According to transition-state theory on ωB97M-V//r2SCAN+rVV10, the reaction Ru(tmm)(CO)3 → Ru(tmm)(CO)2* + CO (Ru(tmm)(CO)3 = tricarbonyl(trimethylenemethane)ruthenium) at a full inhibitor layer of (3-aminopropyl)triethoxysilane (bound by APTES + H* → SiC7H18NO2* + C2H6O; 1.4 per nm²) on a-SiO2 with a surface OH coverage of 4.1 per nm² (10 Pa gas pressure, 1.45 nm² cell) (remark: not checked against measurements; from a constrained structure, not a true saddle; one patch of a glass that a learned potential made; other bonds change too; the slab has a lower form; with estimated vibrations) has a common logarithm of the net per-site reaction rate in s⁻¹ at 150 °C, competition from other reactions ignored of -17.1, a common logarithm of the net per-site reaction rate in s⁻¹ at 250 °C, competition from other reactions ignored of -14.2 and a common logarithm of the net per-site reaction rate in s⁻¹ at 350 °C, competition from other reactions ignored of -12.2.